GdSiBr (P-3m1) / r²SCAN+rVV10 / interlayer sliding barrier: 1.27 meV Å⁻² / sliding energy barrier (higher value if there are two interlayer gaps): 1.27 meV Å⁻²
PbGe2I6 (R-3) / r²SCAN+rVV10 / interlayer sliding barrier: 1.30 meV Å⁻² / sliding energy barrier (higher value if there are two interlayer gaps): 1.30 meV Å⁻²
TiNbS4 (C2/m) / optB86b-vdW / interlayer sliding barrier: 3.70 meV Å⁻² / sliding energy barrier (higher value if there are two interlayer gaps): 3.70 meV Å⁻²
2H-LaBr2 (P6_3/mmc) / r²SCAN+rVV10 / interlayer sliding barrier: 1.23 meV Å⁻²